DFT results

We ran r2SCAN+rVV10 on Th4GeTe4 (space group C2/m, #12) and found that its interband part of Im ε(ω) at a photon energy of 0.5 eV is 22, its interband part of Im ε(ω) at a photon energy of 0.75 eV is 30, its interband part of Im ε(ω) at a photon energy of 1 eV is 23, its interband part of Im ε(ω) at a photon energy of 1.25 eV is 11, its interband part of Im ε(ω) at a photon energy of 1.5 eV is 5.7 and its interband part of Im ε(ω) at a photon energy of 2 eV is 4.2.

We ran r²SCAN on VS (space group P-6m2, #187) and found that its interband part of Im ε(ω) at a photon energy of 3 eV is 18 and its interband part of Im ε(ω) at a photon energy of 5 eV is 7.7.

We ran r²SCAN on cubic Laves phase HoAl2 and found that its interband part of Im ε(ω) at a photon energy of 0.5 eV is 55, its interband part of Im ε(ω) at a photon energy of 0.75 eV is 34, its interband part of Im ε(ω) at a photon energy of 1 eV is 27, its interband part of Im ε(ω) at a photon energy of 1.25 eV is 25, its interband part of Im ε(ω) at a photon energy of 1.5 eV is 31 and its interband part of Im ε(ω) at a photon energy of 2 eV is 38.

When Y6Ga2Al (space group Immm) is calculated with r²SCAN, the interband part of Im ε(ω) at a photon energy of 0.5 eV is 38, the interband part of Im ε(ω) at a photon energy of 0.75 eV is 40, the interband part of Im ε(ω) at a photon energy of 1 eV is 39, the interband part of Im ε(ω) at a photon energy of 1.25 eV is 34, the interband part of Im ε(ω) at a photon energy of 1.5 eV is 24 and the interband part of Im ε(ω) at a photon energy of 2 eV is 16.

We ran r²SCAN on Zr6RuN4 (space group Cmcm, #63) and found that its interband part of Im ε(ω) at a photon energy of 0.5 eV is 67, its interband part of Im ε(ω) at a photon energy of 0.75 eV is 44, its interband part of Im ε(ω) at a photon energy of 1 eV is 41, its interband part of Im ε(ω) at a photon energy of 1.25 eV is 32, its interband part of Im ε(ω) at a photon energy of 1.5 eV is 26 and its interband part of Im ε(ω) at a photon energy of 2 eV is 17.

We ran r²SCAN on EuMn2P2 (space group P-3m1) and found that its interband part of Im ε(ω) at a photon energy of 3 eV is 8.3 and its interband part of Im ε(ω) at a photon energy of 5 eV is 7.9.

When ordered Mg0.2Zn0.8Cu3 (space group P4/mmm, #123) is calculated with r²SCAN, the interband part of Im ε(ω) at a photon energy of 3 eV is 8.2 and the interband part of Im ε(ω) at a photon energy of 5 eV is 6.0.

When Y3Rh7Si4 (space group C2/m, #12) is calculated with r²SCAN, the interband part of Im ε(ω) at a photon energy of 3 eV is 13 and the interband part of Im ε(ω) at a photon energy of 5 eV is 6.7.

We ran r²SCAN on YMg3Rh4 (space group P4/mmm, #123) and found that its interband part of Im ε(ω) at a photon energy of 0.5 eV is 44, its interband part of Im ε(ω) at a photon energy of 0.75 eV is 44, its interband part of Im ε(ω) at a photon energy of 1 eV is 29, its interband part of Im ε(ω) at a photon energy of 1.25 eV is 16, its interband part of Im ε(ω) at a photon energy of 1.5 eV is 13 and its interband part of Im ε(ω) at a photon energy of 2 eV is 15.

When PaSi2 (space group P6/mmm) is calculated with r²SCAN, the interband part of Im ε(ω) at a photon energy of 0.5 eV is 74, the interband part of Im ε(ω) at a photon energy of 0.75 eV is 64, the interband part of Im ε(ω) at a photon energy of 1 eV is 46, the interband part of Im ε(ω) at a photon energy of 1.25 eV is 33, the interband part of Im ε(ω) at a photon energy of 1.5 eV is 21 and the interband part of Im ε(ω) at a photon energy of 2 eV is 13.

When Ba4AuN (space group Cmcm, #63) is calculated with r²SCAN, the interband part of Im ε(ω) at a photon energy of 0.5 eV is 39, the interband part of Im ε(ω) at a photon energy of 0.75 eV is 23, the interband part of Im ε(ω) at a photon energy of 1 eV is 14, the interband part of Im ε(ω) at a photon energy of 1.25 eV is 10, the interband part of Im ε(ω) at a photon energy of 1.5 eV is 7.0 and the interband part of Im ε(ω) at a photon energy of 2 eV is 4.1.

We ran r²SCAN on La2RhAu3Sn4 (space group P-4m2) and found that its interband part of Im ε(ω) at a photon energy of 3 eV is 12 and its interband part of Im ε(ω) at a photon energy of 5 eV is 7.6.